Computed values

r²SCAN predicts that a (010)-oriented surface of Co6FeGa3 [P2_1/m] (film thickness 8.0 Å) has a specific surface energy of 1.91 J/m^2.
SevenNet-0 (machine-learned potential) predicts that a (100)-oriented surface of ordered YAs0.2Sb0.8 [I4/mmm] (film thickness 4.3 Å) has a specific surface energy of 0.88 J/m^2.
HSE06 gives the (11-20) surface of LaNbSi3 [P63/mmc] (12.4 Å film) (remark: doubtful: it includes the strain energy of another functional's geometry) a specific surface energy of 1.74 J/m^2.
BEEF-vdW gives the (001) surface of Au5Ag6Zn [Immm] (6.0 Å film) (remark: doubtful: it includes the strain energy of another functional's geometry) a specific surface energy of 0.82 J/m^2.